{"formula": "cadmium orthostannate", "sg": "C2/m", "xc": "GGA-PBEsol", "remark": "doubtful", "mean clamped-ion dielectric constant": 5.900, "average lattice thermal conductivity at room temperature [W/mK]": 5.138, "average lattice thermal conductivity of the isotopically pure crystal at room temperature [W/mK]": 5.182, "zero-frequency electronic refractive index (directional average)": 2.429}
{"formula": "barium azide", "sg": "Fddd", "xc": "GGA-PBEsol", "mean clamped-ion dielectric constant": 3.067, "zero-frequency electronic refractive index (directional average)": 1.751}
{"formula": "Cs2Be2Br5Cl", "sg": "Cm", "xc": "EV93", "mean clamped-ion dielectric constant": 2.719, "zero-frequency electronic refractive index (directional average)": 1.649}
{"formula": "AgAlCd2Te4", "sg": "I-42m", "case": "6 GPa", "xc": "r²SCAN", "mean clamped-ion dielectric constant": 7.525, "zero-frequency electronic refractive index (directional average)": 2.743}
{"formula": "ordered Cs0.5Rb0.5PbI3", "sg": "Pmn21", "xc": "r²SCAN", "mean clamped-ion dielectric constant": 4.366, "zero-frequency electronic refractive index (directional average)": 2.090}
{"formula": "AgAsAuO8PSr2", "sg": "Amm2", "xc": "r²SCAN+D3(BJ)", "mean clamped-ion dielectric constant": 3.550, "zero-frequency electronic refractive index (directional average)": 1.884}
{"formula": "BaLa2MgO5", "sg": "Immm", "xc": "GGA-PBEsol", "mean clamped-ion dielectric constant": 4.618, "zero-frequency electronic refractive index (directional average)": 2.149}
{"formula": "As2BaMgSr", "sg": "Cmc21", "case": "0.5 GPa", "xc": "GGA-PBEsol", "remark": "doubtful", "mean clamped-ion dielectric constant": 9.321, "zero-frequency electronic refractive index (directional average)": 3.053}
{"formula": "MgCd3Zn2Se6", "sg": "P3m1", "xc": "GGA-PBEsol", "remark": "doubtful", "mean clamped-ion dielectric constant": 7.038, "zero-frequency electronic refractive index (directional average)": 2.653}
{"formula": "ordered Mg0.8Zn0.2S", "sg": "I4/m", "xc": "EV93", "mean clamped-ion dielectric constant": 5.641, "zero-frequency electronic refractive index (directional average)": 2.375, "optical birefringence (extraordinary minus ordinary)": 0.019}
{"formula": "delafossite silver aluminum oxide", "sg": "R-3m", "case": "applied [0001]–[11-20] shear of +3%", "xc": "r²SCAN+D4", "mean clamped-ion dielectric constant": 5.326, "zero-frequency electronic refractive index (directional average)": 2.308}
{"formula": "ordered Mg0.5Zn0.5CN2", "sg": "R-3m", "case": "1/1 SL", "xc": "GGA-PBEsol", "mean clamped-ion dielectric constant": 4.022, "average lattice thermal conductivity at room temperature [W/mK]": 6.319, "κ_L perpendicular to c at room temperature [W/mK]": 6.491, "c-axis component of the lattice thermal conductivity tensor at room temperature [W/mK]": 5.976, "average lattice thermal conductivity of the isotopically pure crystal at room temperature [W/mK]": 6.372, "zero-frequency electronic refractive index (directional average)": 2.006}
{"formula": "ordered ZnAl1.5In0.5O4", "sg": "R-3m", "xc": "r²SCAN+D4", "mean clamped-ion dielectric constant": 3.477, "zero-frequency electronic refractive index (directional average)": 1.865, "optical birefringence (extraordinary minus ordinary)": 0.078}
{"formula": "ordered Cs0.75Rb0.25PbI3", "sg": "Pm", "xc": "GGA-PBEsol", "mean clamped-ion dielectric constant": 5.037, "zero-frequency electronic refractive index (directional average)": 2.244}
{"formula": "Al2BGa2P5", "sg": "R3m", "case": "biaxial ε_∥ = +1.5%, (10-10) plane", "xc": "r²SCAN", "remark": "doubtful", "mean clamped-ion dielectric constant": 8.780, "zero-frequency electronic refractive index (directional average)": 2.963}
{"formula": "ordered Mg0.5Cd0.5Te0.75S0.25", "sg": "Cm", "xc": "GGA-PBEsol", "remark": "doubtful", "mean clamped-ion dielectric constant": 6.720, "zero-frequency electronic refractive index (directional average)": 2.592}
{"formula": "BeCdGeS3O", "sg": "P1", "xc": "r²SCAN", "mean clamped-ion dielectric constant": 5.184, "zero-frequency electronic refractive index (directional average)": 2.277}
{"formula": "thallium hexafluoroantimonate", "sg": "C2/m", "xc": "GGA-PBEsol", "mean clamped-ion dielectric constant": 2.004, "zero-frequency electronic refractive index (directional average)": 1.415}
{"formula": "CaSe3Sn2", "sg": "Immm", "xc": "r²SCAN", "remark": "doubtful", "mean clamped-ion dielectric constant": 15.82, "zero-frequency electronic refractive index (directional average)": 3.977}
{"formula": "ordered Cs0.2K0.4Rb0.4F", "sg": "C2/m", "xc": "r²SCAN", "mean clamped-ion dielectric constant": 2.066, "zero-frequency electronic refractive index (directional average)": 1.438}
{"formula": "ordered LaAl0.5In0.5O3", "sg": "R-3", "xc": "GGA-PBEsol", "mean clamped-ion dielectric constant": 4.840, "zero-frequency electronic refractive index (directional average)": 2.200, "optical birefringence (extraordinary minus ordinary)": -0.086}
{"formula": "SrZnTeO5", "sg": "C2/c", "xc": "GGA-PBEsol", "mean clamped-ion dielectric constant": 4.033, "zero-frequency electronic refractive index (directional average)": 2.008}
{"formula": "Al3GaIn3P7", "sg": "R3m", "xc": "GGA-PBEsol", "remark": "doubtful", "mean clamped-ion dielectric constant": 9.727, "average lattice thermal conductivity at room temperature [W/mK]": 23.87, "κ_L perpendicular to c at room temperature [W/mK]": 28.41, "c-axis component of the lattice thermal conductivity tensor at room temperature [W/mK]": 14.80, "average lattice thermal conductivity of the isotopically pure crystal at room temperature [W/mK]": 24.06, "zero-frequency electronic refractive index (directional average)": 3.119}
{"formula": "ordered ZrRhAs0.75P0.25", "sg": "P-43m", "xc": "GGA-PBEsol", "mean clamped-ion dielectric constant": 16.58, "zero-frequency electronic refractive index (directional average)": 4.071, "optical birefringence (extraordinary minus ordinary)": 0.000}
{"formula": "AgCd4Ga2NaSe8", "sg": "Pm", "xc": "GGA-PBEsol", "remark": "doubtful", "mean clamped-ion dielectric constant": 7.500, "zero-frequency electronic refractive index (directional average)": 2.739}
{"formula": "ordered Sn0.5Ge0.5C", "sg": "Cmmm", "xc": "r²SCAN", "mean clamped-ion dielectric constant": 8.152, "zero-frequency electronic refractive index (directional average)": 2.855}
{"formula": "MgNaO2Rb", "sg": "C2/c", "case": "20 GPa", "xc": "r²SCAN+D3(BJ)", "mean clamped-ion dielectric constant": 2.899, "zero-frequency electronic refractive index (directional average)": 1.702}
{"formula": "AsClTe", "sg": "P63mc", "xc": "DFT-LDA", "remark": "doubtful", "mean clamped-ion dielectric constant": 12.81, "zero-frequency electronic refractive index (directional average)": 3.579}
{"formula": "CsLi2Sb", "sg": "Fm-3m", "xc": "AK13", "mean clamped-ion dielectric constant": 7.168, "zero-frequency electronic refractive index (directional average)": 2.677, "optical birefringence (extraordinary minus ordinary)": 0.000}
{"formula": "IrNbSi", "sg": "F-43m", "xc": "GGA-PBEsol", "remark": "doubtful", "mean clamped-ion dielectric constant": 21.10, "zero-frequency electronic refractive index (directional average)": 4.593}
{"formula": "Ba2Bi2O2Te2S", "sg": "C2/m", "xc": "GGA-PBEsol", "remark": "doubtful", "mean clamped-ion dielectric constant": 10.66, "zero-frequency electronic refractive index (directional average)": 3.266}
{"formula": "BrIRb", "sg": "C2/m", "xc": "GGA-PBEsol", "mean clamped-ion dielectric constant": 3.610, "zero-frequency electronic refractive index (directional average)": 1.900}